PbSnSb2O4ICl (Amm2), SL with (m, n) = (1, 1) / MS2 / mean atomic volume: 20 Å3/atom
SnHfTe4 (P3m1), SL with (m, n) = (2, 2) / DFT (PBEsol) / density ρ: 7.406 g/cm3 / avg. NN distance rNN: 2.903 Å / lattice parameter a: 3.987 Å / c-axis lattice parameter: 26.31 Å / avg. distance from Sn to its 6 NNs: 2.931 Å / avg. distance from Hf to its 6 NNs: 2.880 Å
WMoO6 (P3), SL with (m, n) = (1, 1) / PET-MAD-S 1.6 (machine-learned potential) / mean atomic volume: 12 Å3/atom
Ti4CO2N (P4/mmm), SL with (m, n) = (2, 2) / r2SCAN meta-GGA / E_f: -2.1 eV/atom
Zr6CN (P312) / PET-OMAD-S (machine-learned potential) / mean atomic volume: 18 Å3/atom
ZnYAsO (P4/nmm) / r2SCAN+rVV10 / optical transition energy (median): 4.509 eV
ZnSe (Fm-3m) / DFT-LDA / density of states within about 0.4 eV of the Fermi energy: 0.336 states/eV per atom
Ni2BC (C2/m), SL with (m, n) = (2, 2) / MS-B86bl / calculated band gap: 0.0 eV
Au5Cr (Cmmm) / MS0 / calculated band gap: 0.0 eV
NbTaK2O6 (R3m), SL with (m, n) = (1, 1) / DFT (PBEsol) (remark: doubtful) / hole effective mass (harmonic mean over directions): 1.460 m_0
Ni2Pd2Fe6CoMn (Pm), SL with (m, n) = (2, 2) / PET-OMat-S (machine-learned potential) / E_f: 0.0 eV/atom
NiCrW (Imma) / SCAN (remark: doubtful: it includes the strain energy of another functional's geometry) / E_f: 0.1 eV/atom